Computed values

Formula & Symmetry & System & Functional & Ionization potential [eV] \\
\hline
Na2TeO3 & P21/c & (011) slab, terminated by O over Te, from the bulk band edges & HSE06 & 5.8 \\
GeSiS4 & I-4 & (101) surface, ending in half a plane of S over S and Si, from the bulk band edges & r²SCAN & 7.9 \\
BaLaAgSe3 & Cmcm & (130) slab, terminated by Ag over BaSe, from the bulk band edges & r2SCAN+rVV10 & 4.5 \\
La2Bi4O9 & C2 & (201) surface, ending in O over Bi and O, from the bulk band edges & r²SCAN & 5.1 \\
Mg3Ta6O11 & P-3m1 & (0001) surface, ending in half a plane of Mg over Mg and 3 O, from the bulk band edges & r²SCAN & 3.5 \\
Cu2SiS3 & Cmc21 & (110) surface, ending in CuSiS2 over Cu2S2, from the bulk band edges & HSE06 & 6.0 \\
Ba2V2Te2O11 & P21/m & (001) slab, terminated by O over V, 2 O, O, BaO and 2 Te, from the bulk band edges & r²SCAN & 8.2 \\
Sr6HfO8 & Fm-3m & (100) slab, terminated by O over Sr4O2, from the bulk band edges & HSE06 & 4.8 \\
calcite-type InBO3 & - & (10-17) slab, terminated by half a plane of InO2 over BO, from the bulk band edges & r²SCAN & 7.6 \\
HfZrO4 & P-4m2 & (101) surface, ending in O over O and HfZr, from the bulk band edges & r²SCAN & 7.5 \\
CuNiCr2O8 & C2/m & (112) slab, terminated by O over 2 O, from the bulk band edges & HSE06 & 8.4 \\
BiGaF6 & R-3 & (01-12) surface, ending in F over 2 F, from the bulk band edges & HSE06 & 9.3 \\